DFT results

orthorhombic Cu6P2Pt3Zn9 (space group Amm2, #38) / r²SCAN / magnetic moment 0.0 μB per atom
Ba2PBr (space group R-3m) / r²SCAN / heat of formation -1.9 eV atom⁻¹
cubic O3PbTi(100) surface / r²SCAN / E_vac − E_VBM 5.6 eV [experiment: O3PbTi (P4mm): ionisation energy 6.9 eV (valence band maximum relative to vacuum)]
rhombohedral AsLa2Te (space group R-3m, #166) / GGA-PBE / V/N 32 Å^3/atom
hexagonal Be2GdIr3 (space group P6/mmm, #191) / r²SCAN / bulk modulus K 193 GPa
cubic CrS4Zn3 (space group P-43m, #215) / r²SCAN (remark: the magnetic order is undecided) / magnetic moment 0.5 μB per atom
orthorhombic BCuS2 (space group Pna2_1, #33) / HSEsol / magnetic moment 0.0 μB per atom
monoclinic B3Cs2F11 (space group C2, #5) / GGA-PBEsol / density ρ 2.50 g/cm³